Simulation summary

HSE06@PBE run on orthorhombic tin monosulfide [#62], two-dimensional crystal, 5 layers (remark: doubtful) finished: calculated minimum vertical band gap = 1.542 eV; vs expt.: bulk SnS (orthorhombic, Pnma): smallest direct gap 1.3 eV
GGA-PBE run on InGaNAs [#160] finished: density of states within about 0.2 eV of the Fermi energy = 0.298 states/eV per atom